Simulation summary

Au$_{2}$AgSn in I$\bar{4}$m2, #119 by MACE-MPA-0 (machine-learned potential) => lowest optical-branch frequency at the BZ center (negative for an imaginary mode) 53.29 cm-1
MgCd$_{3}$SeTe$_{3}$ in P3m1, #156, uniaxial [11$\bar{2}$0] strain of +1.5%, laterally clamped by DFT-r2SCAN => lowest optical-branch frequency at the BZ center (negative for an imaginary mode) 25.36 cm-1
ordered Mg$_{0.5}$Hg$_{0.5}$O in R$\bar{3}$m, #166 by SevenNet-0 (machine-learned potential) => lowest optical-branch frequency at the BZ center (negative for an imaginary mode) 112.3 cm-1
FrRbAg$_{2}$Te$_{2}$ in P$\bar{3}$m1, #164, 4.5 GPa by AM05 => lowest optical-branch frequency at the BZ center (negative for an imaginary mode) 48.62 cm-1
NiAs-type TiS, ε_[1$\bar{1}$00] = -3.6%, uniaxial by DFT-r2SCAN => lowest optical-branch frequency at the BZ center (negative for an imaginary mode) 241.2 cm-1
InGa$_{3}$P$_{2}$Sb$_{2}$ in P3m1, #156 by DFT-HSE06 => lowest optical-branch frequency at the BZ center (negative for an imaginary mode) 40.60 cm-1
AlBN$_{2}$ in P$\bar{4}$m2, #115, 5 GPa by DFT-r2SCAN => lowest optical-branch frequency at the BZ center (negative for an imaginary mode) 447.4 cm-1, κ$_{l}$,avg (300 K) 121.5 W/(m K), phonon thermal conductivity perpendicular to the c-axis at 300 K 131.1 W/(m K), c-axis phonon thermal conductivity κ$_{ph}$ at T = 300 K 102.5 W/(m K), Tr(κ$_{L}$)/3 at 300 K with zero isotopic mass variance 125.0 W/(m K)
NaLuO$_{2}$ in P6$_{3}$/mmc, #194, 2 GPa by N12 => lowest optical-branch frequency at the BZ center (negative for an imaginary mode) 38.47 cm-1, mean high-frequency relative permittivity 3.457, orientationally averaged refractive index in the long-wavelength limit 1.859, birefringence Δn (n$_{e}$ − n$_{o}$) -0.228
Mg4GeS2O3 in Cm by DFT-PBEsol => lowest optical-branch frequency at the BZ center (negative for an imaginary mode) -277.5 cm-1, mean high-frequency relative permittivity 5.500, orientationally averaged refractive index in the long-wavelength limit 2.345
1T-HfSe$_{2}$ in P$\bar{3}$m1, #164, ε_[1$\bar{1}$00] = +1.6%, uniaxial by vdW-DF3-opt1 => lowest optical-branch frequency at the BZ center (negative for an imaginary mode) 93.42 cm-1
LaHfGe in P4/nmm, #129 by DFT-HSE06 => lowest optical-branch frequency at the BZ center (negative for an imaginary mode) 86.22 cm-1
WZ GaAs, biaxially strained by +3% in the (11$\bar{2}$0) plane, cell otherwise fixed by DFT-PBEsol => lowest optical-branch frequency at the BZ center (negative for an imaginary mode) 58.03 cm-1
NaIn$_{2}$Br$_{3}$ in Immm, #71 by PET-MAD-S 1.6 (machine-learned potential) => lowest optical-branch frequency at the BZ center (negative for an imaginary mode) -32.02 cm-1
CaPdCuZn in R3m, #160 by DFT-PBEsol => lowest optical-branch frequency at the BZ center (negative for an imaginary mode) 83.70 cm-1, phonon resistivity ρ$_{ph}$ perpendicular to c at T = 300 K 6.877 μΩ·cm, phonon contribution to the c-axis resistivity at 300 K 18.34 μΩ·cm, electron-phonon coupling parameter 0.323, 300 K electron mean free path 12.48 nm
MgBeZn$_{2}$O$_{4}$ in P3m1, #156 by DFT-PBEsol => lowest optical-branch frequency at the BZ center (negative for an imaginary mode) 70.34 cm-1, mean high-frequency relative permittivity 3.861, orientationally averaged refractive index in the long-wavelength limit 1.965, birefringence Δn (n$_{e}$ − n$_{o}$) 0.006
CuAl$_{2}$AsS$_{2}$ in I$\bar{4}$m2, #119 by DFT-r2SCAN => lowest optical-branch frequency at the BZ center (negative for an imaginary mode) 80.42 cm-1
Ga2AlAsSb2 in P3m1, +0.75% uniaxial strain along [0001] by PET-OMat-S (machine-learned potential) => lowest optical-branch frequency at the BZ center (negative for an imaginary mode) 42.97 cm-1
SrCu$_{2}$SiS$_{4}$ in I$\bar{4}$2m, #121, (001) in-plane biaxial strain of +3.6% by DFT-r2SCAN (remark: doubtful: two programs disagree under PBEsol) => lowest optical-branch frequency at the BZ center (negative for an imaginary mode) 29.42 cm-1
Ga$_{2}$AlInAs$_{3}$Sb in Cm, #8, (100) in-plane biaxial strain of -1% by PET-OMat-S (machine-learned potential) => lowest optical-branch frequency at the BZ center (negative for an imaginary mode) 59.66 cm-1
ordered Cs$_{0.75}$Rb$_{1.25}$Te in Pm, #6 by DFT-r2SCAN => lowest optical-branch frequency at the BZ center (negative for an imaginary mode) 15.89 cm-1
Cs$_{3}$SO$_{4}$F in P$\bar{4}$3m, #215 by DFT-HSE06 => lowest optical-branch frequency at the BZ center (negative for an imaginary mode) 14.75 cm-1
CdHg$_{2}$Te$_{3}$ in Cmc2$_{1}$, #36 by Stillinger-Weber (force field) => lowest optical-branch frequency at the BZ center (negative for an imaginary mode) 41.79 cm-1
Rb$_{2}$NbMnF$_{6}$ in Fm$\bar{3}$m, #225 by DFT-HSE06 => lowest optical-branch frequency at the BZ center (negative for an imaginary mode) 49.31 cm-1
ZrAl2 in P6/mmm by SevenNet-l3i5 (machine-learned potential) => lowest optical-branch frequency at the BZ center (negative for an imaginary mode) 159.4 cm-1
Ba3Ca3Bi2SbH3 in R32, at 4 GPa by MACE-MPA-0 (machine-learned potential) => lowest optical-branch frequency at the BZ center (negative for an imaginary mode) 36.57 cm-1
Mo$_{2}$B$_{3}$ in Imm2, #44 by DFT-PBEsol => lowest optical-branch frequency at the BZ center (negative for an imaginary mode) 190.3 cm-1, electron-phonon coupling parameter 0.466, 300 K electron mean free path 7.451 nm
AlNbO$_{4}$ in P2/c, #13 by DFT (LDA) => lowest optical-branch frequency at the BZ center (negative for an imaginary mode) 152.5 cm-1
calcium ferrite-type SrIn$_{2}$O$_{4}$, (010) in-plane biaxial strain of -3% by DFT-PBEsol => lowest optical-branch frequency at the BZ center (negative for an imaginary mode) 73.56 cm-1, mean high-frequency relative permittivity 4.666, orientationally averaged refractive index in the long-wavelength limit 2.160
In$_{2}$AlN$_{2}$As in P3m1, #156 by PET-OMat-S (machine-learned potential) => lowest optical-branch frequency at the BZ center (negative for an imaginary mode) 25.01 cm-1
Ti$_{3}$Cu in Immm, #71 by DFT-HSE06 (remark: doubtful: it relaxed to a cell whose proportions differ from the given one's by over 8%) => lowest optical-branch frequency at the BZ center (negative for an imaginary mode) 72.20 cm-1
AgBiF4 in P4/mmm by PET-OMAD-S (machine-learned potential) => lowest optical-branch frequency at the BZ center (negative for an imaginary mode) 65.08 cm-1
Ra$_{2}$ZnSeO$_{6}$ in Fm$\bar{3}$m, #225 by DFT-PBEsol => lowest optical-branch frequency at the BZ center (negative for an imaginary mode) 97.53 cm-1